{"compound": "AlMe3 adsorbed on bare amorphous HfO2", "system": "coverage 0.84 per nm², intact", "method": "r2SCAN+rVV10", "remark": "one small patch, and a learned potential made the glass", "length of the shortest adsorbate-to-surface C-Hf bond [Å]": 2.43, "length of the shortest adsorbate-to-surface H-Hf bond [Å]": 2.22, "length of the shortest adsorbate-to-surface Al-O bond [Å]": 1.80, "largest adsorption-induced change in Al-C bond length [Å]": 0.163, "largest adsorption-induced change in C-H bond length [Å]": 0.013}